Simulation summary

rVV10 run on AlCuRh [P-3m1, no. 164] finished: electronic DOS in a window of about ±0.2 eV centered on the Fermi energy = 0.496 states/eV per atom
r2SCAN+D3(BJ)-ATM run on BLaPt3 [P4mm, no. 99] finished: electronic DOS in a window of about ±0.2 eV centered on the Fermi energy = 0.124 states/eV per atom
PBEsol run on Mo2Ta5 [I4/mmm, no. 139] finished: electronic DOS in a window of about ±0.2 eV centered on the Fermi energy = 0.989 states/eV per atom, modulus of rigidity (Hill average) = 67.21 GPa, Hill-averaged Young's modulus = 183.5 GPa, elastic stiffness coefficient c11 = 340.7 GPa, elastic stiffness coefficient c12 = 172.1 GPa, elastic stiffness coefficient c13 = 173.2 GPa
r2SCAN run on Al2NiRh [P4/mmm, no. 123] finished: electronic DOS in a window of about ±0.2 eV centered on the Fermi energy = 0.533 states/eV per atom, mean Fermi velocity ⟨vF⟩ = 4.874 10⁵ m/s